According to DFT-HSE06, ZrTaNb2 (P4/mmm) has a density of states within about 0.4 eV of the Fermi energy of 1.183 states/eV per atom, a VRH shear modulus G of 36.82 GPa, a Hill-averaged Young's modulus of 101.8 GPa, an elastic stiffness c11 of 218.2 GPa, an elastic stiffness c12 of 105.3 GPa and an elastic stiffness c13 of 117.8 GPa.
According to WC, AlGaSeSTe (Cc) has a VRH shear modulus G of 18.03 GPa, a Hill-averaged Young's modulus of 43.75 GPa, a highest phonon frequency at q = 0 for the cell used in the calculation of 411.2 cm-1, a median of the energy distribution of optical transitions of 4.966 eV, an energy of mixing ΔE_mix (reference states: Ga2SeSTe and Al2SeSTe, both in space group Cc) of 8.878 meV atom⁻¹ and a Voigt-Reuss-Hill Poisson ratio ν_VRH of 0.213.
At the DFT-PBEsol level, a (11-20)-oriented surface of Hf2GeN (P63/mmc) (d_slab = 8.0 Å) shows a vacuum work function of 3.53 eV.
At the PET-MAD-S 1.6 (machine-learned potential) level, In_{Mg} (site 2 of 3) in Mg7Sb (P-6m2) (substituted fraction x = 1/42) shows a substitutional energy of -0.26 eV.
At the DFT-PBEsol level, the (010) surface of PbCuF4 (C2/m) (8.6 Å film) shows a surface formation energy of 0.38 J/m².
According to DFT-HSE06, BaMg6Ag2 (P4/mmm) has a density of states within about 0.4 eV of the Fermi energy of 0.416 states/eV per atom.
According to SOGGA, neutral As_{Al} (site 2 of 2) in GaAl2BAs4 (R3m) (relative to the pure elements, supercell of 32 atoms) (remark: doubtful) has a formation energy E_f of 1.98 eV.
According to HSE12s, a 2D slab of BeTlSbCl6 (P3) (N = 2 layers) (remark: doubtful) has an IP of 5.13 eV.
According to DFT-PBEsol, Mo_{Ga} in wurtzite gallium(III) arsenide (P63mc) (substituted fraction x = 1/18) has a net spin magnetic moment per cell of 1 μB and a largest atomic spin magnetic moment of 0.631 μB.
At the DFT-HSE06 level, Sn4SbAs3S2Te8 (Cm) shows a calculated VBM–CBM gap of 0.36 eV.
At the PET-OMat-S (machine-learned potential) level, Mg3Y3CuZn2 (P-62m) shows a lowest Γ-point phonon frequency excluding acoustic modes (imaginary reported as negative) of 81.53 cm-1.
According to DFT-HSE06, a (001)-oriented surface of TaPd3 (Pmmn) (d_slab = 14.5 Å) (remark: doubtful: it includes the strain energy of another functional's geometry) has a surface formation energy of 1.77 J/m².
At the r2SCAN+SOC level, Y_{Ba} in BaPtGa2 (R-3m) (substituted fraction x = 1/8) (remark: doubtful: it includes the strain energy of another functional's geometry) shows a substitutional energy of 0.19 eV.
According to DFT-r2SCAN, the (010) surface of Sr2FeNbO6 (P21/c) (11.1 Å film) (remark: not the ground state) has a magnetic moment per atom of 0.50 Bohr magnetons per atom.
At the DFT-PBEsol level, O substituting for N in Y9In3N2 (P-3m1) (1 in 4) shows a substitutional energy of -2.08 eV.
According to DFT-PBEsol, BaCa2ScTi2O9 (P-3m1) has a volume per atom of 12.3 Å3/atom.
According to DFT-r2SCAN, Si substituting for Ge (site 1 of 8) in Y4FeGe8 (Pmm2) (1 in 16) has a substitutional energy of 0.32 eV.
According to DFT-r2SCAN, Li_{Ag} in Ca2AgAl7 (P-4m2) (substituted fraction x = 1/4) has a cell length a of 4.266 Å, a c lattice constant of 11.43 Å, an average of the 4 shortest interatomic distances from the doping site of 2.653 Å and an atomic volume change ΔΩ/Ω0 of 0.321 %.
At the DFT-r2SCAN level, Co substituting for Pd in BaCa3Pd (I4mm) (1 in 5) shows a cell length a of 5.789 Å, a c lattice constant of 11.68 Å, an average of the 6 shortest interatomic distances from the doping site of 2.799 Å and an atomic volume change ΔΩ/Ω0 of -1.917 %.
At the DFT-r2SCAN level, the (010) surface of FeCoPt2 (Cm) (5.4 Å film) shows a density of states within about 0.2 eV of the Fermi energy of 0.744 states/eV per atom, a degree of spin polarisation around EF of -45.97 % and a largest atomic spin magnetic moment of 3.317 μB.
At the r2SCAN+D3(BJ) level, ZrTeS2 (Pm) shows a volume per atom of 23.5 Å3/atom.
At the DFT-r2SCAN level, Zr3TiTa4Ge4 (Amm2) shows a mass density of 10.11 g/cm3, a ⟨dNN⟩ of 2.755 Å, a cell length a of 5.454 Å, a b lattice parameter of 5.453 Å, a c lattice constant of 14.76 Å and an average distance d_avg from Ti to the 5 nearest atoms of 2.783 Å.
At the r2SCAN+rVV10 level, Nb_{Ta} (10-fold site) in Ta2RuSi2 (C2/m) (substituted fraction x = 1/12) shows a density of states within about 0.4 eV of the Fermi energy of 0.434 states/eV per atom.
At the r2SCAN+D3(BJ) level, a (11-20)-oriented surface of MgZn2N2 (P-3m1) (d_slab = 5.0 Å) shows an IP of 4.93 eV.